Compound & System & Method & Remark & Result \\
\hline
thermal ALD of TaN on N-terminated ε-TaN(10-11) from TaCl5, then (CH3)3CNH2 & doses: 10 Pa for 2 s then 100 Pa for 10 s, with 5 s purges & a mean-field microkinetic model on rev-vdW-DF2 (worse than guessing on published processes) & this model missed its lab check; the model lacks some of a nitride's states, so a lack of growth may be false; no growth of TaN; that may be false, as this functional puts deposition too far uphill & net GPC (N, 100 °C) 0.00 atoms/nm²; net GPC (Ta, 100 °C) 0.00 atoms/nm² \\
thermal ALD of TiN on N/Ti-terminated TiN(100) from TiBr4, then H2, then NH3 & doses: 10 Pa for 2 s then 100 Pa for 10 s then 100 Pa for 10 s, with 5 s purges & a mean-field microkinetic model on RPBE//rev-vdW-DF2 (worse than guessing on published processes) & this model missed its lab check; the model lacks some of a nitride's states, so a lack of growth may be false; no growth of TiN; that may be false, as this functional puts deposition too far uphill & net GPC (N, 400 °C) 0.00 atoms/nm²; net GPC (Ti, 400 °C) 0.00 atoms/nm² \\